compound; symmetry; system; theory; extinction ratio of the wire-grid polariser at a wavelength of 193 nm [dB]; transmittance of the wire-grid polariser at a wavelength of 193 nm [%]
orthorhombic Zn2VO4; Imma; gap: G0W0, wavelength: 193, period: 100, width: 30, height: 150; Meep, on r2SCAN with the gap of VASP's G0W0 from r2SCAN; 30.5; 28